Au6IBr3 [Cmcm] / r2SCAN+D4 / theoretical density: 9.37 g/cm3 / ΔE vs. competing phases: 50 meV per atom
KY(SO4)2 [P-3m1] / r2SCAN / theoretical density: 2.75 g/cm3 / cohesive energy (E_coh): 5.01 eV per atom
LiAlSi2O6 [C2/c] / r2SCAN / theoretical density: 3.17 g/cm3 / ΔE vs. competing phases: 7 meV per atom / cohesive energy (E_coh): 6.18 eV per atom [measured: density = 3.15 g/cm³ (spodumene, specific gravity)]
KSe6Ta2 [No. 12] / r2SCAN / theoretical density: 5.94 g/cm3 / ΔE vs. competing phases: 42 meV per atom / cohesive energy (E_coh): 4.42 eV per atom / electronic DOS g(EF): 0.19 per eV per atom